With r2SCAN ΔSCF, we obtain for an In atom (neighbours O at 2.08, 2.13 and 2.26 Å; H at 1.69 Å; nearest metal Ga at 3.37 Å; 1.69 Å from the defect) at an O vacancy holding one H (charge -1; as H on metal; the missing O was bonded to 2 In and 1 Zn; nearest metals Zn at 1.7 Å, In at 1.7 Å, In at 2.3 Å, Zn at 3.2 Å and In at 3.3 Å) in amorphous InGaZnO4 of low density (5.53 g/cm³) (remark: not checked against measurements; a learned potential made the glass; metals trap two of the electrons, and in HSE06 such forms are almost never as stable as charge +1; without the cell's charged background, about 0.2 eV higher per unit of positive charge) an In 3d BE shift vs. mean In BE of the defect-free film of -0.06 eV.